Formula; Symmetry; Case; Theory; Remark; Net magnetic moment [μB per atom]
VPt4SSe9; P3m1; -; rev-vdW-DF2; -; 0.09
layered LiCrO2; R-3m; spins alternating (0001) planes; DFT (PBEsol); -; 0.00
Ti3Si; Fm-3m; -; HISS; -; 0.49
tetragonal Ti3Co5Al2; P4/mmm; +2.4% (001) biaxial strain, out-of-plane dimension fixed; WC; doubtful; 0.24
VAg8; I4/mmm; spins ferromagnetic; DFT (PBEsol); -; 0.37
tetragonal Fe2Pd9Bi; P4/mmm; -; r2SCAN meta-GGA; -; 0.78
tetragonal MnFeZrGe2; I-4m2; at a pressure of 1.5 GPa; r2SCAN meta-GGA; -; 1.00
tetragonal La2NiO4; I4/mmm; -; DFT (PBEsol); -; 0.07